First-principles data

compound & space group & method & shortest Al–X distance (X in the first shell) [angstrom] & d$_{max}$ from Al to its first coordination shell [angstrom] \\
\hline
InGa$_{2}$AlSb$_{2}$As$_{2}$ & #8 & DFT-HSE06 & 2.489 & 2.659 \\
ordered Pd$_2$In$_{0.5}$Ga$_{0.5}$Al$_2$ & C2/m, monoclinic & DFT-r2SCAN & 2.491 & 3.137 \\